Migration of the platinum interstitial in monoclinic gallium oxide (path: the lowest for long-range travel along one line, charge +2) was studied in DFT-r2SCAN (remark: a rival form or path lies close; not checked against measurements), where its minimum eigenvalue of ΔP_ij = P_ij(saddle) − ⟨P_ij(ground state)⟩, averaged over orientations, P being the elastic dipole tensor (positive for expansion) equals -8.4 eV, its ΔP_2 (ΔP_1 ≤ ΔP_2 ≤ ΔP_3), principal values of the saddle-point elastic dipole minus the orientation-averaged ground-state dipole, positive = expansive equals 2.9 eV and its largest principal value of the saddle-point elastic dipole tensor relative to the orientationally averaged ground-state dipole tensor (positive for lattice expansion) equals 8.1 eV.

Migration of the beryllium interstitial in monoclinic hafnium oxide (path: the lowest for long-range travel along one line, charge +2) was studied in DFT-HSE06 (remark: a rival form or path lies close; not checked against measurements), where its minimum eigenvalue of ΔP_ij = P_ij(saddle) − ⟨P_ij(ground state)⟩, averaged over orientations, P being the elastic dipole tensor (positive for expansion) equals -5.6 eV, its ΔP_2 (ΔP_1 ≤ ΔP_2 ≤ ΔP_3), principal values of the saddle-point elastic dipole minus the orientation-averaged ground-state dipole, positive = expansive equals 2.9 eV and its largest principal value of the saddle-point elastic dipole tensor relative to the orientationally averaged ground-state dipole tensor (positive for lattice expansion) equals 9.9 eV.

Within DFT-PBEsol, migration of the hydrogen interstitial in 4H-silicon carbide (path: the lowest for long-range travel within one plane, charge +1) (remark: a rival form or path lies close; not checked against measurements) is found to have a minimum eigenvalue of ΔP_ij = P_ij(saddle) − ⟨P_ij(ground state)⟩, averaged over orientations, P being the elastic dipole tensor (positive for expansion) of -5.4 eV, a ΔP_2 (ΔP_1 ≤ ΔP_2 ≤ ΔP_3), principal values of the saddle-point elastic dipole minus the orientation-averaged ground-state dipole, positive = expansive of 0.2 eV and a largest principal value of the saddle-point elastic dipole tensor relative to the orientationally averaged ground-state dipole tensor (positive for lattice expansion) of 2.2 eV.

Within DFT-HSE06, migration of the molybdenum interstitial in silicon (path: the lowest for long-range travel, charge 0) (remark: a change of spin could lower the barrier; the same calculation in r2SCAN missed its lab check) is found to have a minimum eigenvalue of ΔP_ij = P_ij(saddle) − ⟨P_ij(ground state)⟩, averaged over orientations, P being the elastic dipole tensor (positive for expansion) of 6.0 eV, a ΔP_2 (ΔP_1 ≤ ΔP_2 ≤ ΔP_3), principal values of the saddle-point elastic dipole minus the orientation-averaged ground-state dipole, positive = expansive of 9.2 eV and a largest principal value of the saddle-point elastic dipole tensor relative to the orientationally averaged ground-state dipole tensor (positive for lattice expansion) of 12.4 eV.

Be migration by the interstitial mechanism in alpha-Al2O3 in R-3c (path: the lowest for long-range travel, charge +2) was studied in DFT-r2SCAN (remark: not checked against measurements), where its minimum eigenvalue of ΔP_ij = P_ij(saddle) − ⟨P_ij(ground state)⟩, averaged over orientations, P being the elastic dipole tensor (positive for expansion) equals -5.8 eV, its ΔP_2 (ΔP_1 ≤ ΔP_2 ≤ ΔP_3), principal values of the saddle-point elastic dipole minus the orientation-averaged ground-state dipole, positive = expansive equals 7.8 eV and its largest principal value of the saddle-point elastic dipole tensor relative to the orientationally averaged ground-state dipole tensor (positive for lattice expansion) equals 19.4 eV.